Simulation summary

Formula & Space group & System & Theory & Remark & Result \\
\hline
underdense amorphous InGaZnO$_{4}$ of density 5.24 g/cm³ & - & Ga atom (bonded to 5 O; 3.98 Å from the defect) at an O vacancy holding one H (charge +1; as H on metal; the missing O was bonded to 1 Ga and 2 Zn; nearest metals Ga at 1.6 Å, Zn at 2.0 Å, Zn at 2.1 Å, Zn at 3.4 Å and Ga at 3.6 Å) & HSE06 on r2SCAN geometries & such values missed their lab check; a learned potential made the glass & quadrupole coupling C_Q of ⁷¹Ga 11.0 MHz \\
a free-standing (111) film of 5 cation layers cut from cubic (Fm-3m) HfO2 & - & with 2 H2O taken up on each face per 44 Å² cell & PBEsol on r2SCAN+rVV10 geometries & not checked against measurements & energy of the crystal that it was cut from relative to the bulk monoclinic (P21/c) phase 203.4 meV per cation \\
interstitially incorporated H close to where the HfO$_{2}$/SiO$_{2}$ stack meets a strained Si$_{0.5}$Ge$_{0.5}$(001) layer pseudomorphic to Si & - & 6.7 Å into the Si0.5Ge0.5 from interface 1, the upper (001) face of Si0.5Ge0.5 against SiO2, bonded to 1 Ge + 1 Si at charge +1, bonded to 1 Si at charge -1, Fermi level at the VBM of Si0.5Ge0.5, against H2 molecules & HSE06 & one site in one model; includes a wider rearrangement of the stack; its depth differs with its charge; not checked against measurements & formation energy (charge +1) 1.22 eV \\
RbC$_{8}$ & Fddd & r2SCAN structure, axes a < b < c & HSE06 + Boltzmann transport with a constant mean free path & not checked against measurements & transverse orbital magnetoresistance Δρ/ρ (averaged over three axes, with field times mean free path at 100 T nm) 1.4 %; transverse orbital magnetoresistance Δρ/ρ (averaged over three axes, with field times mean free path at 1000 T nm) 49 %; longitudinal orbital magnetoresistance Δρ/ρ (averaged over three axes, with field times mean free path at 100 T nm) 0.62 %; longitudinal orbital magnetoresistance Δρ/ρ (averaged over three axes, with field times mean free path at 1000 T nm) 16 % \\
tetragonal GeO$_{2}$ & - & V$_{\mathrm{O}}$–N$_{\mathrm{O}}$ pair, charge +2, spin 1/2, about C2v symmetry, nucleus: Ge with 5 O at 1.85 to 1.87 Å and 1 N at 2.11 Å, 2.11 Å from the atom with the most spin & DD-PBE0 on HSE06 geometries & - & quadrupole coupling eQVzz/h of ⁷³Ge 20.6 MHz; net spin on the atom (in its Voronoi cell) -0.006 electrons \\
reaction HCl + Zn(OH)(OIn(OH)$_{2}$(H$_{2}$O))(H$_{2}$O)$_{2}$ → InCl(OH)$_{2}$(H$_{2}$O) + Zn(OH)$_{2}$(H$_{2}$O)$_{2}$ in water & - & undissociated molecules at 1 mol/L in pure water, no explicit solvent & DLPNO-CCSD(T)/CBS//B3LYP-D4 plus ωB97M-V/SMD solvation & checked against only a few measurements & Gibbs energy of reaction at 25 °C -34.2 kJ/mol \\
c-Si & - & substitutional vanadium, net spin 1 μB at charge 0 and 2 μB at charge -1 & HSE06 & the spin is unsure; such values missed their lab check & relaxation energy (charge 0, from the geometry of charge -1) 0.04 eV; Huang Rhys factor (charge 0, from the geometry of charge -1) 1.4; effective phonon energy (charge 0, along the 0/-1 configuration coordinate) 26 meV; relaxation energy (charge -1, from the geometry of charge 0) 0.04 eV; Huang Rhys factor (charge -1, from the geometry of charge 0) 1.4; effective phonon energy (charge -1, along the 0/-1 configuration coordinate) 27 meV \\
O vacancy with extra NH, near the a-Al$_{2}$O$_{3}$/a-InGaZnO$_{4}$ interface & - & 5.1 Å into the amorphous Al2O3 from interface 1 & TASK & one site in one model; shallow levels aren't counted & stable charge across the gap of amorphous InGaZnO4 0.00 e \\